We ran scalar-relativistic r2SCAN on an isolated system of one neutral beryllium atom and one neutral niobium atom (lowest-energy state found, ratio of the interatomic potential to the unscreened nuclear repulsion) (remark: not checked against measurements) and found that its screening function at an interatomic distance of 0.8 Å is 0.0288, its screening function at an interatomic distance of 0.9 Å is 0.0201, its screening function at an interatomic distance of 1 Å is 0.0139, its screening function at an interatomic distance of 1.1 Å is 0.00955, its screening function at an interatomic distance of 1.2 Å is 0.00669 and its screening function at an interatomic distance of 1.3 Å is 0.00485. When the SiCl2F2* → SiClF2* + Cl* step on the Si-terminated PtSi(011) slab (axes b < a < c) is calculated with r2SCAN+rVV10//rev-vdW-DF2 (remark: not checked against measurements), the ΔEr (each adsorbed species calculated separately) is -1.55 eV. We ran HSE06 + Boltzmann transport with a constant relaxation time on ScPtSi (Pnma, No. 62) (r2SCAN-relaxed structure, b < a < c) (remark: the same calculation in r2SCAN missed its lab check on Hall coefficients for a constant mean free path; so anisotropic that a polycrystal's value can lie far from the mean) and found that its low-field Hall coefficient R0 for H ∥ a at T = 295 K is 5.68 ×10⁻¹⁰ m³/C, its low-field Hall coefficient R0 for H ∥ b at T = 295 K is 2.48 ×10⁻¹⁰ m³/C, its ordinary Hall coefficient R0 in the low-field limit (T = 295 K, H ∥ c, negative for electrons) is 2.56 ×10⁻¹⁰ m³/C and its low-field ordinary Hall constant at 295 K, averaged over field directions (positive if hole-like) is 3.57 ×10⁻¹⁰ m³/C. When the band of the Si-O stretch of OH bonded to Si (mixed with the motion of the slab's own bonds; bend of OH bonded to Si; one mode per cell) at the reacting site before the step O-HfCl3* + NH3 → O-HfCl2(NH2)* + HCl (earlier: HfCl4 binds at O-H and loses Cl as HCl) on low-cristobalite SiO2(101) (single-silanol coverage: 4.9 nm⁻²) (1.6 nm² surface cell) is calculated with DFT (PBEsol) (remark: such values missed their lab check in r2SCAN+rVV10), the harmonic vibrational frequency is 953 cm⁻¹. We ran HSE06 hybrid DFT on N_i in β-Si3N4 (P6_3/m, No. 176) (charge +2, spin 1/2, about Cs symmetry, nucleus: N with 3 Si at 1.68 to 1.76 Å, 3.35 Å from the atom with the most spin, mean of 2 alike) and found that its ¹⁴N principal hyperfine coupling constant (smallest in magnitude) is 1.51 MHz, its ¹⁴N HFC principal value Aii (second largest in magnitude) is 1.62 MHz, its ¹⁴N hyperfine A-tensor eigenvalue with the largest absolute value is 5.79 MHz and its part of the ¹⁴N hyperfine constant a_iso due to core-electron spin polarization is -1.29 MHz. We ran HSE06 ΔSCF on r2SCAN+rVV10 geometries on a C atom (bonded to H, O and C, and to O of the surface) of intact adsorbed MeCHO on surface-hydroxylated m-HfO2(-111) (2.3 OH_t and 2.3 OH_br per nm²) (at a coverage of 0.76/nm²) (remark: not checked against measurements; a bond of the surface opens) and found that its core-level C 1s binding-energy shift (relative to C bonded to H, O and C in gaseous MeCHO) is -1.65 eV. We ran DFT (PBEsol) on the 180° wall between polar domains on the (31-40) plane of wurtzite CuBr (IDB* wall with one kink per 3.5 unit cells, moving by kink propagation) (remark: not checked against measurements) and found that its areal energy density of the domain wall is -9.6 mJ/m², its domain-wall migration barrier per unit area is 30.1 mJ/m² and its polarization difference across the domain wall is 60.4 μC cm⁻². When the gas-phase reaction Si(OCH3)3(CH2CH2CH3) + Si(OH)2(OSiH3)2 → Si(OCH3)2(CH2CH2CH3)(OSi(OH)(OSiH3)2) + CH3OH (second reactant: a molecular model of a geminal silanol; surface modeled: silica) is calculated with r2SCAN-D4//ωB97X-D3(BJ) (remark: not checked against measurements), the enthalpy barrier at 298 K with respect to the free reactants on the singlet potential energy surface is 48.9 kJ/mol. We ran r2SCAN+rVV10 on a single adatom of Mo on the Ru(0001) substrate capped with one pseudomorphic Cu layer (remark: the added element's arrangement is assumed) and found that its nearest-neighbor Cu distance at the saddle point of the minimum-barrier hop is 2.41 Å, its height above the topmost atom of the clean surface at the saddle point of the lowest-barrier hop is 1.26 Å, its Bader charge in the transition state (TS) of the easiest hop is 0.44 e and its magnitude of the Hirshfeld atomic spin population N↑ − N↓ of the adatom at the easiest hop's saddle point is 3.29 μB. When a vacancy of O in Si2N2O (Cmc21) (charge -1, spin 1/2, about C1 symmetry, nucleus: Si with 1 O at 1.63 Å and 3 N at 1.72 to 1.74 Å, 4.85 Å from the atom with the most spin) is calculated with r2SCAN on HSE06 geometries (remark: the isotropic part lacks core polarization), the Fermi-contact hyperfine coupling a for silicon-29 is -53.0 MHz and the anisotropic part b of the silicon-29 hyperfine interaction (where A∥ = a + 2b) is -1.99 MHz. When an In atom (neighbours O at 2.08, 2.13, 2.14, 2.16 and 2.18 Å; nearest metal In at 3.24 Å; 2.47 Å from the defect) at an O vacancy (charge +2; the missing O was bonded to 1 In, 1 Ga and 2 Zn; nearest metals Zn at 2.1 Å, In at 2.5 Å, Ga at 2.6 Å, Zn at 2.7 Å and Zn at 3.5 Å) in amorphous oxide with a metal composition of In:Ga:Zn = 4:2:3 is calculated with LAK on r2SCAN geometries (remark: such values missed their lab check, which had only other elements; a learned potential made the glass; includes a lasting rearrangement of the glass), the ¹¹⁵In C_Q is 236 MHz and the EFG tensor asymmetry is 0.33. When tetragonal P42/nmc HfO2 with Mg substituting 9.38% of the cation sites and charge-compensating vacancies on 4.69% of the O sites (σ = 0, single SQS configuration, Hf29Mg3O61) is calculated with r2SCAN+rVV10 (remark: the tetragonal cell is distorted, and is tetragonal only on average; nearer to cubic than to tetragonal), the mean Bader net atomic charge on magnesium is 1.77 e, the mean Bader net atomic charge on hafnium is 2.73 e and the mean Bader net atomic charge on oxygen is -1.38 e. We ran PBE0-D3(BJ)//ωB97X-D3(BJ) on the gas-phase dipolar dissociation e⁻ + SeO → Se⁺ + O⁻ + e⁻ (remark: not checked against measurements) and found that its thermodynamic threshold energy at 0 K is 12.74 eV. We ran HSE06 on r2SCAN geometries on an O atom (bonded to 3 Ga; 3.45 Å from the defect) at an O vacancy holding one H (charge +1; as H on metal; the missing O was bonded to 3 Ga; nearest metals Ga at 1.9 Å, Ga at 2.2 Å, Ga at 2.3 Å, Ga at 3.3 Å and Ga at 3.7 Å) in amorphous form of Ga2O3 (remark: such values missed their lab check; a learned potential made the glass) and found that its nuclear quadrupole coupling constant C_Q of ¹⁷O is 6.60 MHz. When β-phase Ga2O3 (C2/m) doped on O sites to F/(F + O) = 1.11 at.% (6.3×10²⁰ F atoms/cm³) (r2SCAN cell dimensions of the dopant-free crystal, periodic neutral dopants, site 3-fold coordinated by Ga (1 of these tetrahedral), local point group m, spin-orbit effects excluded) is calculated with r2SCAN meta-GGA (remark: not checked against measurements; another form is close in energy, and other methods may prefer it), the EF − EC (rigid-band approximation, undoped host at the same electron concentration) is 0.838 eV and the density of states at EF with the host bands unperturbed and EF shifted to give the same electron concentration is 1.4e+21 per eV per cm³. We ran ωB97X-D3(BJ) on gaseous VO(OMe)⁻ (quartet, anion of: methoxooxovanadium) and found that its center-to-ligand d_min(V–O) is 1.642 Å, its maximum centre-to-ligand V–O distance is 1.885 Å and its angle O-V-O is 143 deg.